* decomposition of adsorbed CH2CCHC to adsorbed CH2C and adsorbed CHC on the Ir(111) surface: r²SCAN+rVV10//rev-vdW-DF2 (remark: the same calculation in rev-vdW-DF2 missed its lab check) activation energy from the adsorbed reactant 1.49 eV